Calculated properties

A (011) slab of Li₂BaI₄ (space group Cccm) was studied in r2SCAN+rVV10, where its surface energy γ equals 0.21 J/m².